Within MACE-MPA-0 (machine-learned potential), Pd₂Cu₃In₃ (P6̄2m, #189) (remark: doubtful: it relaxed to a cell whose proportions differ from the given one's by over 8%) is found to have an elastic constant C44 of 37.81 GPa, a Poisson's ratio (Hill average) of 0.411, a longitudinal speed of sound in a polycrystal of 3.506 km/s, a transverse speed of sound in a polycrystal of 1.365 km/s and an elastic Debye temperature of 177.6 K.
Pb3ZnTe4 (R-3m) was studied in GFN1-xTB (tight binding), where its elastic constant C44 equals 36.00 GPa, its Poisson's ratio (Hill average) equals 0.364, its longitudinal speed of sound in a polycrystal equals 3.563 km/s, its transverse speed of sound in a polycrystal equals 1.649 km/s and its elastic Debye temperature equals 180.6 K.
Within PET-OMAD-S (machine-learned potential), TaWSi₂C₄ (P3m1, #156) is found to have an elastic constant C44 of 49.55 GPa, a Poisson's ratio (Hill average) of 0.331, a longitudinal speed of sound in a polycrystal of 6.337 km/s, a transverse speed of sound in a polycrystal of 3.183 km/s and an elastic Debye temperature of 466.7 K.
Co₂AsO₆ (P3̄1m, #162) was studied in PET-OMat-S (machine-learned potential), where its elastic constant C44 equals 132.8 GPa, its Poisson's ratio (Hill average) equals 0.269, its longitudinal speed of sound in a polycrystal equals 7.713 km/s, its transverse speed of sound in a polycrystal equals 4.335 km/s and its elastic Debye temperature equals 693.5 K.